Mg₆InGa₅(010) surface (C2/m, monoclinic), 19.3 Å film / HSE06 / calculated VBM–CBM gap: 0.00 eV
MoPd2 (Cmcm), (100) surface, 12.3 Å film / LDA / calculated VBM–CBM gap: 0.00 eV
Fe11Si5 (Pm-3m), Sb substituting for Si (site 2 of 3), 1 in 10 / OFR2 (remark: doubtful: the average over energy may be far from the value at the Fermi level itself, and can even change the other way) / degree of spin polarisation around EF: 33.22 %
Ca₂Ir₂Al₃(100) surface (C2/m, monoclinic), 9.4 Å film / PET-MAD-S 1.6 (machine-learned potential) / surface formation energy: 1.40 J/m2